According to r2SCAN, NbCoB2 (space group Pnma, orthorhombic) has a largest atomic magnetic moment of 1.12 μ_B, a magnetization of 0.00 T, a spin polarization ratio at the Fermi energy (absolute value) of 0.0 % and an E(lowest non-FM order) − E(FM) of -18.3 meV per magnetic atom.